- Ag5Zr (P-62m, hexagonal): r2SCAN+SOC average DOS within approximately ±0.2 eV of the Fermi level 0.628 states/eV per atom
- PbSi3CGe3 (Amm2, orthorhombic), +0.75% biaxial strain in the (010) plane: TPSS average DOS within approximately ±0.2 eV of the Fermi level 0.264 states/eV per atom
- MoGeSi (I4mm, tetragonal): WC average DOS within approximately ±0.2 eV of the Fermi level 0.129 states/eV per atom
- AuNi2Y3 (P4/mmm, tetragonal): HSE06 average DOS within approximately ±0.2 eV of the Fermi level 0.534 states/eV per atom
- Ga2InAsSb2 (P3m1, trigonal), -4.5% biaxial strain in the (10-10) plane: vdW-DF-cx average DOS within approximately ±0.2 eV of the Fermi level 0.078 states/eV per atom
- Pd3Au4 (I4/mmm, tetragonal): HSE06 (remark: doubtful) average DOS within approximately ±0.2 eV of the Fermi level 0.354 states/eV per atom
- W4MoTa3 (Cmmm, orthorhombic): r2SCAN+D3(BJ)-ATM average DOS within approximately ±0.2 eV of the Fermi level 0.493 states/eV per atom
- antiperovskite MgCo3C (Pm-3m, cubic): HSE06 average DOS within approximately ±0.2 eV of the Fermi level 0.635 states/eV per atom, spin polarization near the Fermi level -80.12 %, highest spin magnetic moment among all atomic sites 1.887 μ_B
- Ga2Au2ScCa (P-3m1, trigonal): PBEsol average DOS within approximately ±0.2 eV of the Fermi level 0.401 states/eV per atom
- W5Mo4 (P-3m1, trigonal), on the lattice of Ta4W5: LDA average DOS within approximately ±0.2 eV of the Fermi level 0.563 states/eV per atom
- Pd7V (I4/mmm, tetragonal), +1% uniaxial strain along [110]: r2SCAN average DOS within approximately ±0.2 eV of the Fermi level 0.867 states/eV per atom, E_strained − E_unstrained 0.855 meV/atom, tension-positive uniaxial stress 1.949 GPa
- Mn2SrH6 (P6/mmm, hexagonal): HSE06 average DOS within approximately ±0.2 eV of the Fermi level 0.110 states/eV per atom, spin polarization near the Fermi level -65.95 %, G_VRH 24.67 GPa, Young's modulus E in the Hill approximation 63.44 GPa, highest spin magnetic moment among all atomic sites 3.457 μ_B, isotropic Poisson ratio (VRH) 0.286
- L12 PdNi3 (Pm-3m, cubic): rVV10 average DOS within approximately ±0.2 eV of the Fermi level 1.691 states/eV per atom, mean magnitude of the group velocity on the Fermi surface 2.489 10⁵ m/s, spin polarization near the Fermi level -78.83 %, G_VRH 80.00 GPa, Young's modulus E in the Hill approximation 209.4 GPa, second-order elastic constant C11 251.5 GPa
- NbWTi2C4 (P4mm, tetragonal): r2SCAN average DOS within approximately ±0.2 eV of the Fermi level 0.344 states/eV per atom
- GaCu5 (Cmmm, orthorhombic), +2% biaxial strain in the (001) plane: WC average DOS within approximately ±0.2 eV of the Fermi level 0.333 states/eV per atom
- AuNi2MgN (P4/mmm, tetragonal): PBEsol average DOS within approximately ±0.2 eV of the Fermi level 0.722 states/eV per atom, G_VRH 58.52 GPa, Young's modulus E in the Hill approximation 157.6 GPa, second-order elastic constant C11 282.8 GPa, second-order elastic constant C12 184.4 GPa, second-order elastic constant C13 94.96 GPa
- CuAu I, -1% uniaxial strain along [110]: HSE06 average DOS within approximately ±0.2 eV of the Fermi level 0.205 states/eV per atom, mean magnitude of the group velocity on the Fermi surface 12.21 10⁵ m/s, E_strained − E_unstrained 0.614 meV/atom, tension-positive uniaxial stress -0.650 GPa
- Ge2SiC (Pmm2, orthorhombic), +3% biaxial strain in the (001) plane, other dimensions held: optPBE-vdW average DOS within approximately ±0.2 eV of the Fermi level 0.241 states/eV per atom, mean magnitude of the group velocity on the Fermi surface 8.214 10⁵ m/s
- CuCo2Nb (Fm-3m, cubic): AM05 average DOS within approximately ±0.2 eV of the Fermi level 0.378 states/eV per atom, mean magnitude of the group velocity on the Fermi surface 3.499 10⁵ m/s
- Au3Mg (I4/mmm, tetragonal): PBEsol+SOC average DOS within approximately ±0.2 eV of the Fermi level 0.311 states/eV per atom, mean magnitude of the group velocity on the Fermi surface 10.72 10⁵ m/s
- Co5W (P-62m, hexagonal): r2SCAN average DOS within approximately ±0.2 eV of the Fermi level 0.958 states/eV per atom, spin polarization near the Fermi level -39.33 %, highest spin magnetic moment among all atomic sites 1.550 μ_B
- Mo2NbSiC4 (P3m1, trigonal): HSE06 average DOS within approximately ±0.2 eV of the Fermi level 0.099 states/eV per atom
- Al2Ga2AsSb3 (P3m1, trigonal), -2% biaxial strain in the (11-20) plane: r2SCAN average DOS within approximately ±0.2 eV of the Fermi level 0.024 states/eV per atom, E_strained − E_unstrained 8.622 meV/atom, average in-plane stress (tensile positive) -2.527 GPa
- PtZrS3Te (P3m1, trigonal): vdW-DF2 average DOS within approximately ±0.2 eV of the Fermi level 0.317 states/eV per atom
- Sn2Si3 (Imm2, orthorhombic), at 4.5 GPa: PBEsol average DOS within approximately ±0.2 eV of the Fermi level 0.083 states/eV per atom
- AlCuLaSi2 (I4mm, tetragonal): rVV10 average DOS within approximately ±0.2 eV of the Fermi level 0.266 states/eV per atom
- Ti2Cd (P63/mmc): OFR2 average DOS within approximately ±0.2 eV of the Fermi level 0.564 states/eV per atom, spin polarization near the Fermi level 22.72 %, highest spin magnetic moment among all atomic sites 0.994 μ_B
- CuZrGeSi (P4/nmm, tetragonal): PBEsol average DOS within approximately ±0.2 eV of the Fermi level 0.417 states/eV per atom, G_VRH 88.65 GPa, Young's modulus E in the Hill approximation 218.2 GPa, second-order elastic constant C11 233.9 GPa, second-order elastic constant C12 90.13 GPa, second-order elastic constant C13 93.03 GPa
- Mo3S2Se4 (P-3m1, trigonal): rVV10 average DOS within approximately ±0.2 eV of the Fermi level 0.449 states/eV per atom
- Mo3Nb2Ti (Cmmm, orthorhombic): WC average DOS within approximately ±0.2 eV of the Fermi level 0.919 states/eV per atom
- Ru2MoSc3 (P4/mmm, tetragonal): r2SCAN average DOS within approximately ±0.2 eV of the Fermi level 0.837 states/eV per atom
- NbWCN (I41md): vdW-DF2 average DOS within approximately ±0.2 eV of the Fermi level 0.555 states/eV per atom